Compound	Space group	Functional	Volume [Å3/atom]
LaMn₂Ge₂	No. 139	PBE	18
LaBiAl₂O₆	No. 146	MACE-MPA-0 (machine-learned potential)	11